Calculated properties

At the PBE level, MgHgSeTe in R3m, rhombohedral shows a ρ_calc of 5.535 g cm⁻³, a mean NN distance of 2.680 Å, an a-axis lattice constant of 4.528 Å, a c lattice constant of 21.86 Å and a ⟨d_NN⟩ (Mg site, 4-fold coordination) of 2.739 Å. At the r2SCAN level, KHF2 in I4/mcm (+1.5% uniaxial strain along [100]) (remark: doubtful) shows a hole effective mass (harmonic mean over directions) of 4.823 mₑ. At the PBEsol level, VTaZrY in Pmm2, orthorhombic shows a ΔE_f of 0.46 eV atom⁻¹. According to HSE06@PBE, RbBr2Cl in P4/mmm has a calculated lowest direct band-gap energy E_dir of 2.888 eV. According to PBE+D3(BJ), SnTiSe4 in P-3m1 has a ΔE_f of -0.53 eV atom⁻¹. According to PBE, Al3YO6 in C2/m, monoclinic (-3.6% biaxial strain in (001), no Poisson relaxation) (remark: doubtful) has a hole effective mass (harmonic mean over directions) of 1.238 mₑ. At the PBE level, HfZrPb2O6 in P4mm, tetragonal shows a hole effective mass (harmonic mean over directions) of 0.628 mₑ. According to PBE, HfZrSr2O6 in I4/m, tetragonal has a ρ_calc of 6.391 g cm⁻³, a mean NN distance of 2.197 Å, an a-axis lattice constant of 5.797 Å, a c lattice constant of 8.364 Å and a min. NN distance for Zr of 2.101 Å. According to PBE, Al2AsPO8 in I-4, tetragonal (under biaxial strain of +2.4% in the (001) plane) has a calculated lowest direct band-gap energy E_dir of 4.685 eV. According to PBE, PdAu2In3 in Cmmm (remark: doubtful) has a DOS within ~0.4 eV of E_F of 0.376 states/eV per atom. According to PET-MAD-S 1.6 (machine-learned potential), LaTe in P63mc has a ΔE_f of -1.26 eV atom⁻¹. In experiments on LaTe (Fm-3m), the formation enthalpy is -279.2 kJ/mol (298 K, Knudsen effusion mass spectrometry). According to HSE06+D3(BJ), a sheet of SnGeSe4 has an E_vac − E_CBM of 5.35 eV. According to PBE, AlCo2Nb in P4/mmm, tetragonal has a mean atomic volume of 12.8 Å^3/atom. At the PBE level, HgCuAgI4 in P222, orthorhombic shows a lowest Γ-point phonon frequency excluding acoustic modes (imaginary reported as negative) of 26.19 1/cm. At the LDA level, ReMoS4 in P-6m2, hexagonal shows a N(E_F) of 0.890 states/eV per atom. According to PBE, Zn3Se2 in P4mm (remark: doubtful: it relaxed to a cell whose proportions differ from the given one's by over 8%) has a m_e* of 0.36 mₑ.